Q: What does ωB97M-V//ωB97X-D3(BJ) give for gaseous SiOF(OH) (name: fluoro(hydroxo)oxosilicon) (remark: not checked against measurements)?
A: The vertical ionisation energy (VIE) is 11.54 eV, the adiabatic IE is 10.90 eV, the electron affinity (vertical) is 0.15 eV, the adiabatic EA is 0.98 eV and the anion vertical detachment energy is 2.27 eV.

Task: estimate the r2SCAN result for a H–O defect pair (H<sub>i</sub>–O<sub>i</sub>) in monoclinic zirconium dioxide (charge -1, C1 symmetry).
Answer: H···O distance from the defect H atom to the nearest acceptor it points toward 1.949 angstrom, d(O–H) at the defect 0.964 angstrom and total spin moment m<sub>spin</sub> 0 μ_B

Q: What does r2SCAN+rVV10 give for a (001) superlattice of perovskite SrTiO3 and BaTiO3 (3 and 1 cation planes in turn, stress-free, space group Cm, pseudocubic axes a ≤ b) (remark: not checked against measurements; the cell is polar, so this may be a frozen ferroelectric's response; its symmetry isn't settled; omits the quantum motion that keeps real SrTiO3 non-polar)?
A: The polarization estimated from nominal ionic charges is 14.6 μC cm⁻².

Task: estimate the ωB97M-V//r2SCAN+rVV10 result for tetrakis(dimethylamido)hafnium adsorbed on 4H-SiC(0001) surface with one OH group bonded to each topmost Si (0.98 nm² cell) (remark: not checked against measurements; on the hexagonally stacked one of this polytype's two terraces).
Answer: molecular ΔE<sub>ads</sub> (negative for binding) -0.92 eV

Q: What does LAK on r2SCAN geometries give for a Ga atom (neighbours O at 1.81, 1.83, 1.88 and 1.91 Å; nearest metal Zn at 2.85 Å; 4.44 Å from the defect) at an O vacancy (charge +1; the missing O was bonded to 1 Ga and 3 Zn; nearest metals Zn at 1.4 Å, Ga at 1.6 Å, Ga at 3.2 Å, Zn at 3.2 Å and Ga at 3.6 Å) in amorphous oxide with a metal composition of In:Ga:Zn = 1:3:2 (remark: not checked against measurements; a learned potential made the glass; the isotropic part lacks core polarization; this form is never the stable one in HSE06)?
A: The isotropic ⁶⁹Ga hyperfine interaction A<sub>iso</sub> is 24.2 MHz, the ⁶⁹Ga principal HFCC (smallest in magnitude) is 22.4 MHz, the gallium-69 principal hyperfine parameter A of intermediate magnitude is 22.9 MHz and the principal ⁶⁹Ga HFCC (largest in magnitude) is 27.4 MHz.

Q: What does a mean-field microkinetic model on rev-vdW-DF2 (worse than guessing on published processes) give for thermal ALD of Ru on Ru(0001) from Ru(C6H6)(tmm), then O2, then CH3OH (doses: 10 Pa for 2 s then 100 Pa for 10 s then 100 Pa for 10 s, with 5 s purges, tmm: trimethylenemethane) (remark: this model missed its lab check; the model has no sink for the precursor's carbon, so any that stays limits growth; rests on which adsorbates are assumed to crowd each other; the precursor may go on decomposing, so the real window may end far lower; the film may be impure)?
A: The onset temperature of the ALD window in a scan from 50 to 400 °C is 100 °C.

Q: What does r2SCAN give for substitutional C on the O site (C<sub>O</sub>) in HfZrO<sub>4</sub> (HZO) [Pc] (polar orthorhombic phase, Hf and Zr in alternate (001) planes, charge -2, on the O site with 2 Hf at 2.12 to 2.24 Å and 2 Zr at 2.15 to 2.26 Å, atom: Zr with 1 C at 2.10 Å and 6 O at 2.11 to 2.32 Å, 2.1 Å from the defect)?
A: The ground-state q<sub>Bader</sub>(Zr) is 2.46 e and the Zr Bader charge variation ΔQ with respect to the perfect lattice is -0.21 e.

Task: estimate the PBE0-D3(BJ)//ωB97X-D3(BJ) result for the gas-phase dissociation BCl2(dmp) → BCl(dmp) + Cl (dmp: 3-dimethylaminopropyl) (remark: not checked against measurements).
Answer: 0 K bond dissociation energy 4.96 eV

Q: What does r2SCAN+rVV10 give for iPrOH adsorbed on β-Si3N4(0001) with 6.0 NH2 and 6.0 NH per nm² (coverage 0.67 per nm², intact)?
A: The E<sub>def</sub>(surface) is 0.14 eV, the E<sub>def</sub>(adsorbate) is 0.02 eV, the interaction energy between the distorted adsorbate and distorted surface is -0.75 eV and the nonlocal vdW term of the adsorption energy is -0.21 eV.

Task: estimate the rev-vdW-DF2 result for the SiHCl<sub>2</sub>* ⟶ SiHCl* + Cl* dissociation on the mixed Ru/Si-terminated (110) facet of RuSi (CsCl type) (remark: this method missed its lab check).
Answer: activation energy (E<sub>a</sub>) relative to the adsorbed reactant state 0.73 eV

Task: estimate the B3LYP-D4/C-PCM with no outer waters result for aqueous [VOCl(OH)(H2O)2] (distorted trigonal bipyramidal, doublet).
Answer: highest harmonic vibrational frequency 3807 cm⁻¹

Task: estimate the scalar-relativistic ωB97M-V result for an isolated pair of neutral N and Ta atoms (lowest electronic state found, relative to the separate atoms) (remark: not checked against measurements; lacks spin-orbit coupling, which matters here).
Answer: interatomic potential at 0.8 Å 132.7 eV, interatomic potential at 0.9 Å 74.42 eV, interatomic potential at 1 Å 40.56 eV, interatomic potential at 1.1 Å 20.75 eV, interatomic potential at 1.2 Å 8.780 eV and interatomic potential at 1.3 Å 1.422 eV

Task: estimate the r2SCAN result for Zn in fcc Rh at the Σ = 11 symmetric tilt boundary, GB plane (113), rotation axis [1-10] (substituting for Rh 2.3 Å from the boundary plane, one solute atom per 0.84 nm²) (remark: this method missed its lab check).
Answer: solute binding energy relative to a substitutional site in bulk Rh, negative if bound 0.03 eV

Task: estimate the harmonic transition-state theory on RPBE//rev-vdW-DF2 result for the reaction Co(tmeda)Cl* + Al(CH3)2Cl2* → Co(tmeda)(CH3)Cl* + Al(CH3)Cl2* on Al/Co-terminated CoAl(110) (tmeda: tetramethylethylenediamine) (remark: the barrier may be far too high, as the path may not begin at the reactant's lowest pose; only an estimate, as no saddle converged).
Answer: log10 k<sub>b</sub> (s⁻¹ per site, unit coverages) at 300 °C -5.0

Q: What does r2SCAN + T-matrix and Boltzmann transport give for substitutional Fe on the In site (Fe<sub>In</sub>) in ZnInGaO<sub>4</sub> (indium gallium zinc oxide) [R3m] (ordered model, charge +2, 3 unpaired electrons, no free-carrier scattering, 1e20 defects/cm³, averaged over directions) (remark: this method missed its lab check on dopants that give free carriers; leaves out scattering by the defect's spin or reorientation; the change in the bonds probably reaches beyond the atoms calculated; the real, disordered material conducts heat much less well)?
A: The phonon thermal conductivity at room temperature with the defect's mass mismatch but unchanged force constants is 23.8 W/mK.

Task: estimate the RPBE//r2SCAN+rVV10 result for a full inhibitor layer of hexamethyldisilazane (bound by SiMe3(NHSiMe3) → Si2C6H18N* + ½ H2) on pristine TiN(100) (1.78 nm² cell, 1.7 molecules per nm²) (remark: r2SCAN+rVV10 missed its lab check on layers' densities and losses; its electronic state is in doubt).
Answer: mean energy of reaction per molecule 1.51 eV and reaction energy of re-inserting the least stable molecule into the layer 1.59 eV

Task: estimate the r2SCAN + T-matrix and Boltzmann transport result for Sn on Zn's site in zinc-blende ZnSe [F-43m] (charge +2, no free-carrier scattering, 1e20 defects/cm³) (remark: this method missed its lab check on dopants that give free carriers; the change in the bonds probably reaches beyond the atoms calculated).
Answer: mean phonon-defect scattering rate at 0.5 THz (mass perturbation only) 0.013 ns⁻¹, mean phonon-defect scattering rate at 1 THz (mass perturbation only) 0.37 ns⁻¹, mean phonon-defect scattering rate at 1.5 THz (mass perturbation only) 7.2 ns⁻¹, mean phonon-defect scattering rate at 2 THz (mass perturbation only) 20 ns⁻¹ and mean phonon-defect scattering rate at 3 THz (mass perturbation only) 11 ns⁻¹

Task: estimate the rev-vdW-DF2 result for Ni in place of one Si atom 2.1 Å below the Sc-terminated ScSi(010) surface (axes c < a < b) (remark: this method missed its lab check on pure metals; reference state: run without spin, though it may be magnetic).
Answer: segregation energy E<sub>seg</sub> with respect to the same type of site at a depth of 5.4 Å (negative if this site is favoured) -0.24 eV

Task: estimate the ωB97X-D3(BJ) result for gaseous ICl3⁺ (doublet, rearranged, cation of: iodine trichloride).
Answer: vibrational wavenumber in the harmonic approximation (mode 2 out of 6, lowest first) 47 cm⁻¹, vibrational wavenumber in the harmonic approximation (mode 3 out of 6, lowest first) 96 cm⁻¹, vibrational wavenumber in the harmonic approximation (mode 4 out of 6, lowest first) 151 cm⁻¹, vibrational wavenumber in the harmonic approximation (mode 5 out of 6, lowest first) 450 cm⁻¹ and vibrational wavenumber in the harmonic approximation (mode 6 out of 6, lowest first) 581 cm⁻¹

Task: estimate the harmonic transition-state theory on optB88-vdW//rev-vdW-DF2 result for the reaction Al(dmap)I* → Al(dmap)* + I* on Al-terminated θ-CuAl2(001) (dmap: 1-dimethylamino-2-propoxide) (remark: the same calculation in rev-vdW-DF2 missed its lab check on barriers).
Answer: decadic logarithm of the forward rate coefficient in s⁻¹ at 200 °C 8.9, decadic logarithm of the forward rate coefficient in s⁻¹ at 300 °C 9.5 and decadic logarithm of the forward rate coefficient in s⁻¹ at 400 °C 9.9

Q: What does harmonic transition-state theory on rev-vdW-DF2 give for the reaction MoO2F2* + Si* → MoO2F* + SiF* on Mo(110) (remark: this method missed its lab check on barriers)?
A: The log10 of the forward rate constant in s⁻¹ at 200 °C, per site at unit coverages is 8.4, the log10 of the forward rate constant in s⁻¹ at 300 °C, per site at unit coverages is 9.2, the log10 of the forward rate constant in s⁻¹ at 400 °C, per site at unit coverages is 9.7 and the log10 k<sub>b</sub> (s⁻¹ per site, unit coverages) at 300 °C is 4.1.

Task: estimate the ωB97M-V//ωB97X-D3(BJ) result for gaseous SiH(thf) (name: hydrido(tetrahydrofuran)silicon) (remark: not checked against measurements).
Answer: adiabatic electron affinity for forming the anion as weakly bound fragments 0.54 eV

Task: estimate the r2SCAN-D4//ωB97X-D3(BJ) result for the removal of one hydrogen atom from an isolated SiH(NCO) molecule to leave Si(NCO) (remark: not checked against measurements).
Answer: 0 K bond dissociation energy 2.95 eV

Q: What does r2SCAN on HSE06 geometries give for substitutional F on the O site (F<sub>O</sub>) in hafnon (hafnium orthosilicate) (charge 0, spin 1/2, about Cs symmetry, nucleus: O with 1 Si at 1.61 Å and 2 Hf at 2.17 Å, 1.61 Å from the atom with the most spin) (remark: this charge is never the stable one; the sign means little, as η is near 1)?
A: The quadrupolar coupling constant χ of oxygen-17 is 2.49 MHz.

Task: estimate the PBE0-D3(BJ)//ωB97X-D3(BJ) result for the reactant complex of the gas-phase reaction Si(CH3)3(NHSi(CH3)3) + HOSiH2OSiH2OH → Si(CH3)3(OSiH2OSiH2OH) + Si(CH3)3(NH2) (singlet; second reactant: a molecular model of a pair of neighbouring silanols; surface modeled: silica) (remark: not checked against measurements).
Answer: H<sub>rel</sub> (298 K, separated reactants as zero) -51.3 kJ/mol

Q: What does r2SCAN+rVV10//rev-vdW-DF2 give for D023 zirconium trialuminide [I4/mmm] (remark: not checked against measurements)?
A: The harmonic ΔG of formation at 200 °C is -0.503 eV per atom, the harmonic ΔG of formation at 300 °C is -0.497 eV per atom and the harmonic ΔG of formation at 400 °C is -0.491 eV per atom.

Q: What does PBEsol ΔSCF on r2SCAN+rVV10 geometries give for a C atom (in C2H8NOSi; bonded to 3 H and N; one of 2 alike) of the adsorbed product of the step O-SiH(NMe2)2* + H2O → O-SiH(NMe2)(OH)* + HNMe2 (earlier: SiH(NMe2)3 binds at O-H and loses NMe2 as HNMe2) on SiO<sub>2</sub> (amorphous, 4.1 surface OH per nm²) (coverage 0.69 per nm²) (remark: not checked against measurements; one small patch, and a learned potential made the glass; the surface is metastable, as it has a lower form; the product may have lower forms)?
A: The C 1s core-level shift relative to C bonded to 3 H and N in gas-phase SiH(NMe2)3 is 0.17 eV.

Task: estimate the r2SCAN result for an O atom (bonded to 1 In and 3 Zn; 3.63 Å from the defect) at an O vacancy holding one H (charge +1; as H on metal; the missing O was bonded to 3 In; nearest metals In at 2.1 Å, In at 2.3 Å, In at 2.6 Å, In at 2.9 Å and In at 3.3 Å) in amorphous oxide with a metal composition of In:Ga:Zn = 5:1:6 (remark: not checked against measurements; a learned potential made the glass; without the cell's charged background, about 0.2 eV higher per unit of positive charge; with the core hole its sign may differ).
Answer: initial-state ΔBE(O 1s) vs. the O mean in the defect-free film 0.54 eV and O 1s binding energy shift in the initial-state approximation, relative to the same atom without the defect 0.04 eV

Task: estimate the PBE0-D3(BJ)//ωB97X-D3(BJ) result for gaseous SiH(NH2) (name: amidohydridosilicon) (remark: not checked against measurements).
Answer: vertical ionisation energy (VIE) 8.71 eV and adiabatic IE 8.33 eV

Q: What does r2SCAN ΔSCF give for a Ga atom (with a share of the trapped electrons; neighbours O at 1.86, 1.88 and 1.91 Å; nearest metal Ga at 2.43 Å; 3.22 Å from the defect) at an O vacancy holding one H (charge -1; as H on metal; the missing O was bonded to 3 Ga; nearest metals Ga at 1.9 Å, Ga at 2.0 Å, Ga at 2.6 Å, Ga at 3.2 Å and Ga at 3.4 Å) in amorphous In-Ga oxide (In:Ga = 1:5) (remark: not checked against measurements; a learned potential made the glass; metals trap two of the electrons, and in HSE06 such forms are almost never as stable as charge +1; without the cell's charged background, about 0.2 eV higher per unit of positive charge)?
A: The Ga 2p core-level shift (CLS) from the mean Ga binding energy in the pristine film is -0.81 eV.

Task: estimate the PBE0-D3(BJ) on r2SCAN+rVV10 geometries result for the reaction Si-CH3 + H2 → Si-H + CH4 of one molecule with one Si-CH3 bond in hydrogenated amorphous silicon carbide (SiC:H) with 42% H (modelled as Si40C44H60) (at one 1.88 Å bond picked for a low transition state and for a low product, with the attacked Si bonded to 2 C and 2 Si, and the leaving C to 3 H and 1 Si at angles of 108°, 109° and 114° to the bond) (remark: not checked against measurements; the glass is a bond-switching model).
Answer: reactant complex energy with respect to the isolated molecule and the empty glass 0.47 eV

Task: estimate the r2SCAN on HSE06 geometries result for substitutional Ga on the Ti site (Ga<sub>Ti</sub>) in rutile titania [P4<sub>2</sub>/mnm] (charge +1, spin 1, about Cs symmetry, nucleus: O with 2 Ti at 1.89 to 1.99 Å and 1 Ga at 1.97 Å, 2.77 Å from the atom with the most spin, mean of 2 alike) (remark: in a test radical the isotropic part was over 25% off the all-electron value).
Answer: a<sub>iso</sub>(¹⁷O) -3.86 MHz and uniaxial hyperfine constant b of the oxygen-17 nucleus (A∥ = a + 2b) 1.87 MHz